| compound | symmetry | system | functional | remark | result |
|---|---|---|---|---|---|
| V5Si3/Cd2SeTe(001) Schottky junction | - | - | r2SCAN meta-GGA | - | specific interfacial energy 1.44 J/m2 |
| rhombohedral PdRh2Fe | No. 166 | - | r2SCAN with spin–orbit coupling | - | magnetic anisotropy energy density 0.89 MJ/m³ |
| rhombohedral perovskite lanthanum aluminium oxide | - | hafnium substitutional on aluminum next to a hafnium substitutional on aluminum (Hf_{Al}–Hf_{Al}) | r2SCAN meta-GGA | - | metastable ε(1+/2+) − E_v 4.35 eV |
| orthorhombic AuY4S3 | No. 65 | - | r2SCAN meta-GGA | - | gold electric field gradient (V_zz) 23.6 ×10²¹ V/m²; (V_xx − V_yy)/V_zz at the Au site 0.54; magnitude of e²qQ/h at the Au site 312 MHz; position of the highest-frequency peak in the gold NQR spectrum 163 MHz |
| orthorhombic TaCu2TlS4 | No. 40 | - | GW (G₀W₀@r2SCAN) | - | calculated minimum direct band gap 3.02 eV; spectral weight of the quasiparticle peak at the VBM 0.71; spectral weight of the quasiparticle peak at the CBM 0.77; calculated band gap including spin-orbit coupling 2.71 eV; calculated E_g^dir (with SOC) 2.72 eV |
| orthorhombic Pt2KRbO4 | No. 38 | - | r2SCAN shifted to the HSE06 gap | - | n at 589 nm 1.27 |
| cubic gallium mononitride | - | oxygen substitutional on nitrogen (O_{N}), in the growth that favours it most | r2SCAN with HSE06 band edges | further charges may be stable | defect formation energy with E_F halfway between the VBM and CBM -0.30 eV |
| tetragonal Ga2CoMn | No. 123 | - | r2SCAN with spin–orbit coupling | - | magnetic anisotropy energy density -0.63 MJ/m³; magnetocrystalline anisotropy (MCA) -0.10 meV per magnetic atom |
| monoclinic Hg2CuTeO6 | No. 12 | - | r2SCAN+U | - | mercury electric field gradient (V_zz) -22.8 ×10²¹ V/m²; (V_xx − V_yy)/V_zz at the Hg site 0.37 |
| tetragonal Ni6SiS2 | No. 107 | - | r2SCAN with spin–orbit coupling | - | magnetic anisotropy energy density 0.0075 MJ/m³; magnetocrystalline anisotropy (MCA) 0.0050 meV per magnetic atom |
| tetragonal AuIr3La2Ge4 | No. 115 | - | r2SCAN meta-GGA | - | magnitude of e²qQ/h at the Au site 142 MHz; position of the highest-frequency peak in the gold NQR spectrum 71.0 MHz |
| Cs2LiMn(CN)6 | C2/m | - | r2SCAN meta-GGA | - | magnetization 0.079 T |
| Ca3Ge2P4 | P21/c | - | HSE06 with spin–orbit coupling | - | 600 K conductivity-to-relaxation-time ratio (undoped) 9.9e-06 ×10¹⁸ per Ω m s |
| Ca4MgZn | F-43m | - | r2SCAN meta-GGA | - | Ca 3d partial density of states at the Fermi level per eV per Ca atom 0.72; Zn 3d partial density of states at the Fermi level per eV per Zn atom 0.003 |
| orthorhombic Al2AuTi3 | No. 65 | - | r2SCAN meta-GGA | - | Curie-Weiss temperature θ_CW 296 K |
| tetragonal GaMg2CuSe4 | No. 121 | manganese substitutional on magnesium (Mn_{Mg}), in the growth that favours it most | r2SCAN with HSE06 band edges | - | defect formation energy at the valence band maximum (q = +2) 0.78 eV; defect formation energy at the valence band maximum (q = +1) 0.20 eV; defect formation energy at the valence band maximum (q = 0) -0.01 eV |
| BaBi2B4O10 | P21/c | Bi on Ba's site, in the growth that favours it most | r2SCAN with HSE06 band edges | further charges may be stable | defect formation energy with E_F halfway between the VBM and CBM 0.74 eV |
| tetragonal Co4Fe3Mn | No. 123 | - | r2SCAN with spin–orbit coupling | - | orbital moment per Mn atom (M ∥ c) 0.014 Bohr magnetons; μ_orb of Mn (spins ∥ a) 0.014 Bohr magnetons |
| rhombohedral InScSe2 | No. 160 | fluorine substitutional on selenium (F_{Se}), site 3a at 0 0 0.4 | HSE06 hybrid DFT | - | ε(1-/1+) − E_v 0.17 eV; E_c − ε(1-/1+) 0.23 eV |
| rhombohedral Cs2CdSe2O6 | No. 166 | positive charge carriers (holes) | HSE06 with spin–orbit coupling | The holes are so heavy that they may hop rather than move in bands, which the calculation assumes | Seebeck coefficient at 600 K and a carrier concentration of 1e+18 cm⁻³ 862 μV/K; Seebeck coefficient at 600 K and a carrier concentration of 1e+19 cm⁻³ 664 μV/K; Seebeck coefficient at 600 K and a carrier concentration of 1e+20 cm⁻³ 465 μV/K; Seebeck coefficient at 600 K and a carrier concentration of 1e+21 cm⁻³ 265 μV/K |
| rhombohedral SnGeTe2 | No. 160 | gallium substitutional on germanium (Ga_{Ge}) | HSE06 hybrid DFT | - | ε(0/1+) − E_v 0.01 eV; donor ionization energy (0/1+) 0.27 eV; acceptor ionization energy (1-/0) 0.11 eV; E_c − ε(1-/0) 0.17 eV |
| monoclinic Hg2RbCsCl6 | No. 15 | - | r2SCAN+rVV10 | - | mercury electric field gradient (V_zz) 25.5 ×10²¹ V/m²; (V_xx − V_yy)/V_zz at the Hg site 0.39; magnitude of e²qQ/h at the Hg site 239 MHz; position of the highest-frequency peak in the mercury NQR spectrum 122 MHz |
| orthorhombic C8H24AuIP2 | No. 63 | - | r2SCAN+rVV10 | - | gold electric field gradient (V_zz) 73.1 ×10²¹ V/m²; (V_xx − V_yy)/V_zz at the Au site 0.06; magnitude of e²qQ/h at the Au site 967 MHz; position of the highest-frequency peak in the gold NQR spectrum 484 MHz |
| rhombohedral In4CdP4S | No. 160 | - | HSE06 with spin–orbit coupling | - | relaxation-time-normalized electrical conductivity of the undoped crystal parallel to the a axis at 600 K 1.4e-05 ×10¹⁸ per Ω m s; intrinsic σ/τ along c at 600 K 1.2e-05 ×10¹⁸ per Ω m s |
| monoclinic HgKBrF2 | No. 11 | - | r2SCAN+rVV10 | - | magnitude of e²qQ/h at the Hg site 238 MHz; position of the highest-frequency peak in the mercury NQR spectrum 132 MHz |
| CaIn on amorphous SiO2 | - | - | r2SCAN meta-GGA | a learned potential made the glass | work of separation with slabs frozen at the interface geometry 1.718 J/m2 |
| Pd3AuAl2 | P21/m | 197Au Mössbauer spectrum | r2SCAN meta-GGA | - | ΔE_Q(Au) -1.38 mm/s; gold electric field gradient (V_zz) -12.8 ×10²¹ V/m²; (V_xx − V_yy)/V_zz at the Au site 0.32 |
| monoclinic Ga6PtNi | No. 12 | - | r2SCAN meta-GGA | - | platinum electric field gradient (V_zz) 10.6 ×10²¹ V/m²; (V_xx − V_yy)/V_zz at the Pt site 0.64 |
| orthorhombic ScAuSrSe3 | No. 63 | Au-197 Mossbauer data | r2SCAN meta-GGA | - | ΔE_Q(Au) 1.33 mm/s; gold electric field gradient (V_zz) 11.2 ×10²¹ V/m²; (V_xx − V_yy)/V_zz at the Au site 0.88 |
| amorphous Si4O5N2 | - | Cl on N's site | HSE06 hybrid DFT | this method missed its lab check in oxides; a learned potential made the glass; HSE06 spreads holes too much in silica; only 3 of 6 sites gave a value | trap level σ over sites (vertical transition +2 → +1, energies from E_v) 0.41 eV |
| monoclinic molybdenum oxide trifluoride (MoOF3) | No. 8 | - | r2SCAN+U+rVV10 | - | 1D u_rms(Mo) at 0 K 0.033 Å; 1D u_rms(O) at 0 K 0.058 Å; 1D u_rms(F) at 0 K 0.066 Å |
| Sr2Ta2O7(010) on top of FeSe2(101) | - | - | r2SCAN+rVV10 with HSE06 band edges | - | valence band offset E_v(Sr2Ta2O7) − E_v(FeSe2) -1.85 eV; conduction band offset E_c(Sr2Ta2O7) − E_c(FeSe2) 0.96 eV |